Simulation summary

Q: What does DFT (r2SCAN) give for Ti2TaPt5 (Ibam)?
A: The bare Drude plasma energy is 2.43 eV, the lowest bare plasma energy over all polarisations is 2.11 eV, the energy of the lowest-lying plasmon is 12.84 eV, the solar absorptivity of the opaque material is 45 %, the VLT (10 nm film) is 19 % and the energy width ΔE of the hyperbolic window is 0.00 eV.

Q: What does DFT (r2SCAN) give for PbHg2TeO6 (R-3)?
A: The mean Bader atomic volume of lead is 19.6 Å³, the mean Bader atomic volume of mercury is 19.6 Å³, the mean Bader atomic volume of tellurium is 8.7 Å³ and the mean Bader atomic volume of oxygen is 12.9 Å³.